Computed values

crystal, symmetry, case, functional, remark, result
reaction of adsorbed Si3H8 with adsorbed F to give adsorbed SiH3SiH2SiH2 and HF on the Si-terminated hexagonal MoSi2(10-11) surface, -, -, RPBE//rev-vdW-DF2, the surface itself rearranges, barrier height from the separately adsorbed reactants 1.83 eV
the aqueous cleavage of the Si-Si bond of SiF3-SiH2F (a cluster model of silicon) by HF2⁻, -, "3 further explicit waters, etchant at 1 mol/L, associative path", DLPNO-CCSD(T)/CBS//B3LYP-D4 plus ωB97M-V/SMD solvation, this method missed its lab check, activation free energy at 25 °C (largest rise from the reactants or any earlier minimum) 65.5 kJ/mol; lg(k/s⁻¹) per bond from Eyring theory at 25 °C and c(etchant) = 1 mol/L 1.3
beta-Si3N4, -, "nearest-neighbor P_{Si}–Hf_{Si} pair, q = 0, S = 1/2, approximately C1 symmetry", HSE, this charge is never the stable one, total spin population on the Hf atoms 0.38 electrons; total spin population on the N atoms 0.30 electrons; total spin population on the P atoms 0.02 electrons; total spin population on the Si atoms 0.30 electrons
"hydroxylated monoclinic HfO2(001), with 7.6 bridging OH per nm², then modified (added HCl: 5.7 per nm²)", -, "recoil ejection of H2O from the surface, kick along the outward normal to the group H2O as a whole, which has 1 O-Hf bond to the surface and whose O lies 1.14 Å below the highest atom, 1.06 nm² cell at 0 K", PBEsol on r2SCAN geometries, not checked against measurements, "E_removal (neutral H2O to infinite separation, unrelaxed) 1.96 eV"
zircon-type HfSiO4, -, "Fe_{Hf} center, charge -1, spin 5/2, about D2d symmetry, nucleus: Hf with 8 O at 2.06 to 2.28 Å, 3.56 Å from the atom with the most spin, mean of 4 alike", r2SCAN on HSE06 geometries, -, ∫(ρ↑ − ρ↓) dV over the atom's Voronoi cell 0.002 electrons
the reaction CH2CHCHCH* → CHCHCHCH* + H* on Al-terminated Ni2Al3(10-11), -, -, rev-vdW-DF2, this method missed its lab check, activation barrier relative to the adsorbed reactant 1.39 eV
"Si(100)-(2×1), with one H on each dimer atom", -, "band of the antisymmetric deformation of CH3 bonded to N (the higher in wavenumber of 2 such; one mode per cell) at the reacting site after the step Si-H* + Hf(NEtMe)4 → Si-NEtMe* + HfH(NEtMe)3, 1.2 nm² cell", rev-vdW-DF2, not checked against measurements; the product may have lower forms, I_IR per cell (E ⊥ surface) 0.0 km/mol
charge-compensated Al/Y co-doped polar orthorhombic HfO2 (Pca2_1) with Al on 3.12% and Y on 3.12% of cation sites and vacancies on 1.56% of O sites, -, "σ = 0, Hf30AlYO63 SQS (one configuration), lowest path found for P reversal of 32 f.u., no constraint on the path", r2SCAN+rVV10, -, saddle-point volume per cation site 33.41 Å³; calculated electronic band gap (at the transition state) 4.67 eV
ZrN, Fm-3m, "B randomly substituted for N, N-site fraction 6%, overall site fraction 2.9/100", LDA on PBEsol geometries, -, density of states at the Fermi level 0.35 states/(eV atom)
bixbyite Sc2O3, -, "N_{O} center, N↑ − N↓ equivalent to 0 μB at q = +1 and 1 μB at q = 0", HSE, a lower electronic state was found; such energies were too low in their lab check, "vertical valence-band-to-defect transition energy, initial charge +1 5.67 eV"
tetragonal (P42/nmc) Hf0.5Zr0.5O2 with Sr on 3.12% of the cation sites and compensating vacancies on 1.56% of the O sites, -, "clamped to the polar phase's (001) plane at -3% biaxial strain, in its own lowest orientation, one quasi-random Zr16Hf15SrO63 cell", LDA, the same calculation in r2SCAN+rVV10 missed its lab check, energy relative to the polar orthorhombic Pca2_1 film -2.4 meV per formula unit
gas-phase ion-pair formation e⁻ + LaH(tBu)2 → La(tBu)2⁺ + H⁻ + e⁻, -, -, r2SCAN-D4//ωB97X-D3(BJ), not checked against measurements, thermodynamic energy threshold E_thr at 0 K 6.67 eV
rs-Al0.75Sc0.25N with 4.17 cation% Mg and 4.17 cation% Hf, -, "zero stress, one Al32Sc12Hf2Mg2N48 special quasirandom structure (SQS)", r2SCAN+rVV10, -, effective coordination number (ECN) of Hf 5.9; mean bond length at Hf sites 2.139 angstrom; effective coordination number (ECN) of N 5.8; mean bond length at N sites 2.093 angstrom
Al(N(CH3)2)Cp adsorbed on Al/Cu-terminated θ-CuAl2(101), -, -, rev-vdW-DF2, -, "Bader net charge Q_ads 0.16 e; ΔWF on adsorption, 1.41 nm² per adsorbate -0.78 eV; top harmonic vibrational frequency of the adsorbed species 3139 1/cm"
SiO2/GaN(1-100) interface, -, N atom (bonded to 4 Ga at 1.92 to 1.99 Å; 3.3 Å from the defect's centre; 3.5 Å into the GaN from the interface) at an N vacancy (charge -1; 4.4 Å into the GaN from the interface) in a stack, PBEsol ΔSCF on HSE06 geometries, atoms' shifts narrowly missed their lab check; one small model of the interface, "E_B(N 1s, with defect) − E_B(N 1s, same atom without defect) -0.69 eV; initial-state contribution to the N 1s core-level shift relative to the same atom without the defect -0.58 eV; final-state relaxation contribution to the N 1s BE shift vs. the same atom with no defect -0.11 eV"
added chlorine atom in amorphous TiN, -, "in one cell, at the highest saddle of the easiest endless path, with nearby atoms Ti 2.34, Ti 2.39, Ti 2.44, N 2.55, N 2.60, Ti 2.62, N 2.68, Ti 2.97 Å away, without zero-point energy", r²SCAN, not checked against measurements; one hop may have a higher saddle; an unconverged hop may be higher; for H in metallic glasses such barriers are mostly above the measured ones; a learned potential made the glass, permeability activation energy E_Φ per atom referenced to Cl2(g) 1.92 eV